DFT results

α-cristobalite SiO2(101) with 4.9 single silanols per nm², band of the symmetric Hf-Cl stretch of Cl bonded to Hf (mixed with the skeletal bend at Hf bonded to three Cl and three O; one mode per cell) at the reacting site after the step Ta-O-H* + HfCl4 → Ta-O-HfCl3* + HCl (earlier: TaCl5 binds at O-H and loses Cl as HCl, then H2O replaces the grafted group's Cl with OH, releasing HCl (four times)), 1.6 nm² cell; DFT-PBEsol (remark: the product may have lower forms); ⟨d⟩ of the stretching bonds 2.383 Å